Computed values

Q: What does MACE-MPA-0 (machine-learned potential) give for Pb3La [Pm-3m] (fixed LaSn3 cell) (remark: without LO-TO splitting)?
A: The highest phonon wavenumber at q = 0 (without LO–TO splitting) is 136 cm-1.

Task: estimate the DFT-r2SCAN result for HgAsSe2 [R-3m].
Answer: ΔEf 0.0 eV/atom